First-principles data

At the HSE level, S_Zn in zincblende zinc(II) sulfide (F-43m) (in its lowest form at each charge) (remark: not checked against measurements) shows a hydrostatic strain-induced shift in formation energy for charge state q = +1 at ΔV/V = -1.5%, with EF at the valence band maximum of 113 meV, a hydrostatic strain-induced shift in formation energy for charge state q = +1 at ΔV/V = +1.5%, with EF at the valence band maximum of -119 meV, a change in defect formation energy at -2% biaxial strain in the (001) plane, most favorable orientation, charge state +1, Fermi level at the VBM of 66 meV, a change in defect formation energy at +2% biaxial strain in the (001) plane, most favorable orientation, charge state +1, Fermi level at the VBM of -94 meV, a change in defect formation energy at -1% strain under uniaxial stress along [110] for charge state +1, most favorable orientation, Fermi level at the VBM of 7 meV and a change in defect formation energy at +1% strain under uniaxial stress along [110] for charge state +1, most favorable orientation, Fermi level at the VBM of -29 meV.
According to HSE, a Zn_Ga-H_i pair in zincblende gallium(III) phosphide (in its lowest form at each charge) (remark: the pair may not be bound; not checked against measurements) has a hydrostatic strain-induced shift in formation energy for charge state q = -2 at ΔV/V = -1.5%, with EF at the valence band maximum of 25 meV, a hydrostatic strain-induced shift in formation energy for charge state q = -2 at ΔV/V = +1.5%, with EF at the valence band maximum of -31 meV, a change in defect formation energy at -2% biaxial strain in the (001) plane, most favorable orientation, charge state -2, Fermi level at the VBM of -132 meV, a change in defect formation energy at +2% biaxial strain in the (001) plane, most favorable orientation, charge state -2, Fermi level at the VBM of -326 meV, a change in defect formation energy at -1% strain under uniaxial stress along [110] for charge state -2, most favorable orientation, Fermi level at the VBM of -121 meV and a change in defect formation energy at +1% strain under uniaxial stress along [110] for charge state -2, most favorable orientation, Fermi level at the VBM of -86 meV.
According to HSE, a Ge_La-O_i pair in A-type lanthanum(III) oxide (in its lowest form at each charge) (remark: the supercell may bias an open shell's anisotropy; not checked against measurements) has a hydrostatic strain-induced shift in formation energy for charge state q = +2 at ΔV/V = -1.5%, with EF at the valence band maximum of 122 meV, a hydrostatic strain-induced shift in formation energy for charge state q = +2 at ΔV/V = +1.5%, with EF at the valence band maximum of -146 meV, a change in defect formation energy at -2% biaxial strain in the (001) plane for charge state +2, with the Fermi level at the VBM of -283 meV, a change in defect formation energy at +2% biaxial strain in the (001) plane for charge state +2, with the Fermi level at the VBM of 270 meV, a change in defect formation energy at -1% strain under uniaxial stress along [100] for charge state +2, most favorable orientation, Fermi level at the VBM of -4 meV and a change in defect formation energy at +1% strain under uniaxial stress along [100] for charge state +2, most favorable orientation, Fermi level at the VBM of -18 meV.
According to HSE, a Te_Si-Zn_Si pair in diamond cubic silicon (in its lowest form at each charge) has a formation energy relative to the unstrained crystal at -1.5% hydrostatic volume strain, defect charge 0 of 131 meV, a formation energy relative to the unstrained crystal at +1.5% hydrostatic volume strain, defect charge 0 of -130 meV, a strain-induced change in formation energy of the defect in charge state 0, most favourable orientation, (001) biaxial strain of -2% of 209 meV, a strain-induced change in formation energy of the defect in charge state 0, most favourable orientation, (001) biaxial strain of +2% of -230 meV, a change in defect formation energy at -1% strain under uniaxial stress along [110] for charge state 0, most favorable orientation of 43 meV and a change in defect formation energy at +1% strain under uniaxial stress along [110] for charge state 0, most favorable orientation of -58 meV.
At the HSE level, Pd_Ge in diamond-cubic germanium (Fd-3m) (in its lowest form at each charge) (remark: the spin is unsure) shows a hydrostatic strain-induced shift in formation energy for charge state q = -1 at ΔV/V = -1.5%, with EF at the valence band maximum of -6 meV, a hydrostatic strain-induced shift in formation energy for charge state q = -1 at ΔV/V = +1.5%, with EF at the valence band maximum of 3 meV, a change in defect formation energy at -2% biaxial strain in the (001) plane, most favorable orientation, charge state -1, Fermi level at the VBM of -331 meV, a change in defect formation energy at +2% biaxial strain in the (001) plane, most favorable orientation, charge state -1, Fermi level at the VBM of -384 meV, a change in defect formation energy at -1% strain under uniaxial stress along [110] for charge state -1, most favorable orientation, Fermi level at the VBM of -122 meV and a change in defect formation energy at +1% strain under uniaxial stress along [110] for charge state -1, most favorable orientation, Fermi level at the VBM of -140 meV.
According to HSE, N on O's site next to N on O's site in cubic Y2O3 (Ia-3) (in its lowest form at each charge) (remark: the supercell may bias an open shell's anisotropy; not checked against measurements) has a hydrostatic strain-induced shift in formation energy for charge state q = +3 at ΔV/V = -1.5%, with EF at the valence band maximum of 173 meV, a hydrostatic strain-induced shift in formation energy for charge state q = +3 at ΔV/V = +1.5%, with EF at the valence band maximum of -179 meV, a change in defect formation energy at -2% biaxial strain in the (001) plane, most favorable orientation, charge state +3, Fermi level at the VBM of 133 meV, a change in defect formation energy at +2% biaxial strain in the (001) plane, most favorable orientation, charge state +3, Fermi level at the VBM of -211 meV, a change in defect formation energy at -1% strain under uniaxial stress along [110] for charge state +3, most favorable orientation, Fermi level at the VBM of -3 meV and a change in defect formation energy at +1% strain under uniaxial stress along [110] for charge state +3, most favorable orientation, Fermi level at the VBM of -57 meV.
At the HSE level, Ca on Zr's site next to Nb on Zr's site in monoclinic ZrO2 (P21/c) (in its lowest form at each charge) (remark: the supercell may bias an open shell's anisotropy; not checked against measurements) shows a hydrostatic strain-induced shift in formation energy for charge state q = -2 at ΔV/V = -1.5%, with EF at the valence band maximum of 112 meV, a hydrostatic strain-induced shift in formation energy for charge state q = -2 at ΔV/V = +1.5%, with EF at the valence band maximum of -88 meV, a change in defect formation energy at -2% biaxial strain in the (001) plane for charge state -2, with the Fermi level at the VBM of 409 meV, a change in defect formation energy at +2% biaxial strain in the (001) plane for charge state -2, with the Fermi level at the VBM of -338 meV, a change in defect formation energy at -1% strain under uniaxial stress along [100], charge state -2, Fermi level at the VBM of 107 meV and a change in defect formation energy at +1% strain under uniaxial stress along [100], charge state -2, Fermi level at the VBM of -108 meV.
At the HSE level, Mg on Si's site next to N on C's site in 4H-SiC (P63mc) (in its lowest form at each charge) (remark: not checked against measurements) shows a formation energy relative to the unstrained crystal at -1.5% hydrostatic volume strain, defect charge 0 of 93 meV, a formation energy relative to the unstrained crystal at +1.5% hydrostatic volume strain, defect charge 0 of -94 meV, a formation enthalpy change of the defect in charge state 0 with -2% equibiaxial strain in the (001) plane of 203 meV, a formation enthalpy change of the defect in charge state 0 with +2% equibiaxial strain in the (001) plane of -268 meV, a change in defect formation energy at -1% strain under uniaxial stress along [100] for charge state 0, most favorable orientation of -11 meV and a change in defect formation energy at +1% strain under uniaxial stress along [100] for charge state 0, most favorable orientation of -83 meV.
At the HSE level, La on Hf's site next to Mg on Hf's site in HfZrO4 (Pc) (an ordered alloy, in its lowest form at each charge) (remark: not checked against measurements) shows a hydrostatic strain-induced shift in formation energy for charge state q = -1 at ΔV/V = -1.5%, with EF at the valence band maximum of 251 meV, a hydrostatic strain-induced shift in formation energy for charge state q = -1 at ΔV/V = +1.5%, with EF at the valence band maximum of -254 meV, a change in defect formation energy at -2% biaxial strain in the (001) plane for charge state -1, with the Fermi level at the VBM of 239 meV, a change in defect formation energy at +2% biaxial strain in the (001) plane for charge state -1, with the Fermi level at the VBM of -322 meV, a change in defect formation energy at -1% strain under uniaxial stress along [100], charge state -1, Fermi level at the VBM of -46 meV and a change in defect formation energy at +1% strain under uniaxial stress along [100], charge state -1, Fermi level at the VBM of 40 meV.
According to HSE, an Al_Sc-V_O pair in cubic scandium(III) oxide (Ia-3) (in its lowest form at each charge) (remark: not checked against measurements) has a formation energy relative to the unstrained crystal at -1.5% hydrostatic volume strain, defect charge 0 of -136 meV, a formation energy relative to the unstrained crystal at +1.5% hydrostatic volume strain, defect charge 0 of 123 meV, a strain-induced change in formation energy of the defect in charge state 0, most favourable orientation, (001) biaxial strain of -2% of -253 meV, a strain-induced change in formation energy of the defect in charge state 0, most favourable orientation, (001) biaxial strain of +2% of 134 meV, a change in defect formation energy at -1% strain under uniaxial stress along [110] for charge state 0, most favorable orientation of -60 meV and a change in defect formation energy at +1% strain under uniaxial stress along [110] for charge state 0, most favorable orientation of 22 meV.
At the HSE level, a Sc_Ga-V_N pair in hexagonal gallium(III) nitride (in its lowest form at each charge) (remark: not checked against measurements) shows a formation energy relative to the unstrained crystal at -1.5% hydrostatic volume strain, defect charge 0 of 40 meV, a formation energy relative to the unstrained crystal at +1.5% hydrostatic volume strain, defect charge 0 of -50 meV, a formation enthalpy change of the defect in charge state 0 with -2% equibiaxial strain in the (001) plane of -44 meV, a formation enthalpy change of the defect in charge state 0 with +2% equibiaxial strain in the (001) plane of -245 meV, a change in defect formation energy at -1% strain under uniaxial stress along [100] for charge state 0, most favorable orientation of 11 meV and a change in defect formation energy at +1% strain under uniaxial stress along [100] for charge state 0, most favorable orientation of -73 meV.
According to HSE, a Mg_Si-Sn_Si pair in quartz (silicon dioxide) (P3221) (in its lowest form at each charge) (remark: not checked against measurements) has a hydrostatic strain-induced shift in formation energy for charge state q = -2 at ΔV/V = -1.5%, with EF at the valence band maximum of 84 meV, a hydrostatic strain-induced shift in formation energy for charge state q = -2 at ΔV/V = +1.5%, with EF at the valence band maximum of -84 meV, a change in defect formation energy at -2% biaxial strain in the (001) plane for charge state -2, with the Fermi level at the VBM of 258 meV, a change in defect formation energy at +2% biaxial strain in the (001) plane for charge state -2, with the Fermi level at the VBM of -292 meV, a change in defect formation energy at -1% strain under uniaxial stress along [100] for charge state -2, most favorable orientation, Fermi level at the VBM of 45 meV and a change in defect formation energy at +1% strain under uniaxial stress along [100] for charge state -2, most favorable orientation, Fermi level at the VBM of -122 meV.
At the HSE level, Cl on Te's site in zinc-blende CdTe (F-43m) (in its lowest form at each charge) (remark: not checked against measurements) shows a hydrostatic strain-induced shift in formation energy for charge state q = +1 at ΔV/V = -1.5%, with EF at the valence band maximum of -1 meV, a change in defect formation energy at -2% biaxial strain in the (001) plane, most favorable orientation, charge state +1, Fermi level at the VBM of 48 meV and a change in defect formation energy at +2% biaxial strain in the (001) plane, most favorable orientation, charge state +1, Fermi level at the VBM of 82 meV.
According to HSE, Al on Si's site next to interstitial H in HfSiO4 (I41/amd) (in its lowest form at each charge) (remark: the supercell may bias an open shell's anisotropy; not checked against measurements) has a hydrostatic strain-induced shift in formation energy for charge state q = +1 at ΔV/V = -1.5%, with EF at the valence band maximum of 134 meV, a hydrostatic strain-induced shift in formation energy for charge state q = +1 at ΔV/V = +1.5%, with EF at the valence band maximum of -131 meV, a change in defect formation energy at -2% biaxial strain in the (001) plane for charge state +1, with the Fermi level at the VBM of 158 meV, a change in defect formation energy at +2% biaxial strain in the (001) plane for charge state +1, with the Fermi level at the VBM of -119 meV, a change in defect formation energy at -1% strain under uniaxial stress along [100] for charge state +1, most favorable orientation, Fermi level at the VBM of 34 meV and a change in defect formation energy at +1% strain under uniaxial stress along [100] for charge state +1, most favorable orientation, Fermi level at the VBM of -34 meV.
According to HSE, an O_As-Si_Ga pair in zincblende gallium(III) arsenide (F-43m) (in its lowest form at each charge) has a hydrostatic strain-induced shift in formation energy for charge state q = +2 at ΔV/V = -1.5%, with EF at the valence band maximum of -15 meV, a hydrostatic strain-induced shift in formation energy for charge state q = +2 at ΔV/V = +1.5%, with EF at the valence band maximum of 8 meV, a change in defect formation energy at -2% biaxial strain in the (001) plane, most favorable orientation, charge state +2, Fermi level at the VBM of -22 meV, a change in defect formation energy at +2% biaxial strain in the (001) plane, most favorable orientation, charge state +2, Fermi level at the VBM of 197 meV, a change in defect formation energy at -1% strain under uniaxial stress along [110] for charge state +2, most favorable orientation, Fermi level at the VBM of 27 meV and a change in defect formation energy at +1% strain under uniaxial stress along [110] for charge state +2, most favorable orientation, Fermi level at the VBM of 39 meV.
At the HSE level, Au_In in zincblende indium(III) phosphide (F-43m) (in its lowest form at each charge) shows a hydrostatic strain-induced shift in formation energy for charge state q = -1 at ΔV/V = -1.5%, with EF at the valence band maximum of -54 meV, a hydrostatic strain-induced shift in formation energy for charge state q = -1 at ΔV/V = +1.5%, with EF at the valence band maximum of 51 meV, a change in defect formation energy at -2% biaxial strain in the (001) plane, most favorable orientation, charge state -1, Fermi level at the VBM of -221 meV, a change in defect formation energy at +2% biaxial strain in the (001) plane, most favorable orientation, charge state -1, Fermi level at the VBM of -198 meV, a change in defect formation energy at -1% strain under uniaxial stress along [110] for charge state -1, most favorable orientation, Fermi level at the VBM of -108 meV and a change in defect formation energy at +1% strain under uniaxial stress along [110] for charge state -1, most favorable orientation, Fermi level at the VBM of -50 meV.